clean W(110), reaction C3H7O* → C3H7* + O* at a full inhibitor layer of isopropanol (bound by iPrOH → C3H7O* + ½ H2; 4.0 per nm²), 1.48 nm² cell
functional: transition-state theory on r2SCAN+rVV10
remark: this method missed its lab check on layers' densities and losses; a higher saddle may lie on the way; an unconfirmed saddle; an upper limit; its electronic state is in doubt; with estimated vibrations
activation energy of the forward reaction from the local Arrhenius slope at 250 °C: 0.63 eV
logarithmic forward prefactor log10(νf/s⁻¹) at 250 °C: 13.5
250 °C rate constant in the forward direction, as log10(k/s⁻¹): 7.4
log10 of the gross forward rate per site in s⁻¹ at 250 °C, not corrected for the reverse reaction: 7.4

amorphous TiO2 with 4.1 OH per nm², carrying the product of O-H* + Mo(PhEt)2 → O-Mo(PhEt)(PhEt·H)*, reaction Mo(PhEt)(PhEt·H)* + H2 → MoH(PhEt)* + PhEt·H2, 1.46 nm² cell, gas at 10 Pa
functional: transition-state theory on optB88-vdW//r2SCAN+rVV10
remark: not checked against measurements; one patch of a glass that a learned potential made; other bonds change too; the precursor's own reaction is doubtful
EA (Arrhenius) for volatile product desorption at 250 °C: 0.80 eV
log10 of the desorption rate constant of the gaseous product in s⁻¹ at 250 °C: 11.4

disordered RuO2 layer on Ru(0001), with 3.8 OH per nm² (a model of ruthenium's native oxide), inhibitor layer of pyridine (bound by pyridine → pyridine*), 1.57 nm² cell
functional: r2SCAN+rVV10
remark: this method missed its lab check on layers' densities and losses; one more molecule would fit; one patch of a glass that a learned potential made
saturation density of molecules, until sites are exhausted or further molecules bind over 0.5 eV more weakly than the first: 1.9 molecules per nm²

bare Ru(0001), reaction [C3H5O]* + Ru(tmm)(CO)3 → [C3H5O]Ru(tmm)(CO)2* + CO (Ru(tmm)(CO)3 = tricarbonyl(trimethylenemethane)ruthenium) at a full inhibitor layer of acetone (bound by acetone → C3H5O* + ½ H2; 4.4 per nm²), 1.57 nm² cell
functional: rev-vdW-DF2//r2SCAN+rVV10
remark: not checked against measurements; from a constrained structure, not a true saddle
apparent activation energy relative to the separated reactants: 1.75 eV
activation energy Ea referenced to the adsorbed state: 2.36 eV